Simulation summary

crystal  symmetry  system  theory  remark  E_vac − E_CBM [eV]  experimental value
In₂GaAlN₄  P3m1, #156  (11-20) surface, 5.1 Å thin film  GGA-PBE  -  4.58  -
SiO2  Cc  (010) surface, 4.4 Å film  GGA-PBE  -  2.88  SiO2 (amorphous): electron affinity = 0.9 eV (298 K)
chalcopyrite AgAlSe₂  -  (110) surface, 10.4 Å thin film  HSE06@PBE  -  3.85  -
rhombohedral In₂O₃  -  (0001) surface, 4.8 Å thin film  GGA-PBEsol  -  4.38  In2O3 (Ia-3): electron affinity = 4.45 eV
WMoS₄  Pmma, #51  nanosheet, 1-layer  DFT-LDA  -  4.29  -
Mg₄GaBi  R-3m, #166  (11-20) surface, 4.7 Å thin film  GGA-PBEsol  -  3.55  -
BiSbSeTe2  C2/m  sheet, 3 layers  PBE+D3(BJ)  -  4.51  -
3R-MoS₂  R3m, #160  nanosheet, N = 2 layers  PBE+D3(BJ)  doubtful  4.11  MoS2 (P63/mmc): electron affinity = 4 eV
In₂GaAs₃  I-4m2, #119  (100) surface, 6.3 Å thin film  DFT-LDA  -  4.74  -
cotunnite (PbCl₂)  Pnma, #62  (010) surface, 6.7 Å thin film  DFT-LDA  -  4.57  -
Mg₂SSe  P4/mmm, #123  (110) surface, 13.3 Å thin film  GGA-PBEsol  -  3.19  -
GaAlAsSb  P3m1  (11-20) surface, 8.4 Å film  HSE06@PBE  -  3.71  -
Ga₂Al₃As₅  Imm2, #44  (100) surface, 4.1 Å thin film  PBE0@PBE  doubtful: the k-points may have missed a band edge, or a crossing of bands  3.11  -
PbSnSSe  R3m, #160  (11-20) surface, 8.5 Å thin film  r2SCAN meta-GGA  -  3.43  -
Sb₂Se₂Te  R3m, #160  nanosheet, 1-layer  DFT-LDA  doubtful  4.75  -
CsRbTiF₆  P3m1, #156  (11-20) surface, 12.1 Å thin film  GGA-PBEsol  -  3.27  -
InGaN2  P3m1  (11-20) surface, 10.0 Å film  HSE06@PBE  -  4.27  -
Sc₂O₃  C2/m, #12  (100) surface, 11.3 Å thin film  GGA-PBEsol  -  2.80  -
InGa4As5  Imm2  (100) surface, 4.1 Å film  GGA-PBE  -  3.71  -
CuZnO₂  Pmma, #51  (110) surface, 7.9 Å thin film  PBEsol+D3(BJ)  -  4.74  -
WSSe  P-3m1  sheet, 3 layers  PBE+D3(BJ)  doubtful  4.28  -
GaSb  -  (110)-oriented film, t ≈ 11 Å, outermost Sb atoms replaced with As  GGA-PBE  -  4.26  -
Sb₂S₃  P-3m1, #164  nanosheet, 1-layer  PBE+D3(BJ)  -  5.08  -
Zn₃SO₂  Cmc2₁, #36  (110) surface, 5.1 Å thin film  AM05  -  3.91  -
WS₂  -  nanosheet  PBEsol+SOC  -  3.84  -
In₂GaP₃  I-4m2, #119  (100) surface, 4.0 Å thin film  GGA-PBEsol  -  3.87  -
wurtzite GaP  P6₃mc, #186  (11-20) surface, 7.7 Å thin film  GGA-PBEsol  -  3.89  GaP (cubic, F-43m): electron affinity = 3.8 eV
rock salt KF  -  (001) surface, 10.6 Å thin film  HSE06@PBE  -  0.66  -
CuAlTe2  R-3m  (11-20) surface, 4.0 Å film  GGA-PBEsol  -  3.45  -
ZnTe  -  (10-10)-oriented film, ca. 7 Å thick  GGA-PBEsol  -  3.45  -
PdPtF₆  R-3, #148  (11-20) surface, 7.9 Å thin film  GGA-PBE  -  7.68  -
ScIn₂AlN₄  Cm, #8  (010) surface, 3.4 Å thin film  GGA-PBE  -  2.98  -